Bi2Ge3Te6 [R-3m], compare: mixture by LDA against the same mixture => LDA decomposition energy (compound minus competing-phase mixture) -27 meV atom⁻¹
BiZr<sub>2</sub>Te [P-6m2, no. 187] by DFT (r2SCAN) => ΔH<sub>f</sub> -0.67 eV/atom
SrPtSb [P63/mmc] by DFT (r2SCAN) => theoretical bandgap energy 0.00 eV
TiCeGe [P4/nmm, no. 129] by DFT (PBE) => maximum local moment m<sub>max</sub> 0.73 Bohr magnetons, net magnetization 0.12 T, magnitude of the spin polarisation P at the Fermi energy 49 %